| crystal | symmetry | system | functional | remark | computed band gap [eV] |
|---|---|---|---|---|---|
| (110) Pb2Tl2Se3 surface | C2/m | 4.1 Å thick film | r²SCAN | - | 1.51 |
| (100) Cd2MgS3 surface | Cmc2_1 | 18.4 Å thick film | HSEsol+SOC | - | 2.97 |
| BaS6 | C2/c | - | HSE | - | 2.74 |
| (11-20) KRb2At3 surface | P-3m1 | 10.4 Å thick film | HISS | - | 3.97 |
| Ga5Al3P2Sb6 | Pm | - | LDA | - | 0.00 |
| (11-20) Sn2Rh4YCa surface | P-6m2 | 11.1 Å thick film | r2SCAN+SOC | - | 0.00 |
| MoTi2Ge2Si4 | - | film with its surfaces parallel to the (001) planes, approximately 13 Å thick, indexed in the ordered unit cell, with Sn on the outermost Si sites | HSE | - | 0.00 |
| ScHf2Zn9 | - | (100) film, about 8 Å thick (on the ordered crystal's own axes), with Ga for the outermost Zn | HSE | - | 0.00 |
| Ge2SbS3 | P2_1/m | atomically thin sheet, 2-layer stack | vdW-DF3-opt1 | - | 0.00 |
| NaH2I | P21/m | sheet, 3 layers | HSE06+D3 | doubtful: the cell may not be fully relaxed | 5.45 |
| (010) CuAgGeSe3 surface | Cc | 12.1 Å thick film | r²SCAN | - | 0.35 |
| (001) NbRhO4 surface | P2/c | 10.2 Å thick film | HISS | - | 2.84 |